First-principles data

Compound; Space group; Theory; Remark; Result
trigonal BaGe₂; P3̄m1, #164; GGA-PBEsol; without LO-TO splitting; highest zone-center phonon 214 cm-1
InB2P3; I-4m2; GGA-PBEsol; -; "elastic constant C44 80.74 GPa; Poisson's ratio (Hill average) 0.250; Vickers hardness (empirical estimate) 10.86 GPa; longitudinal speed of sound in a polycrystal 7.211 km/s; transverse speed of sound in a polycrystal 4.164 km/s; elastic Debye temperature 554.3 K"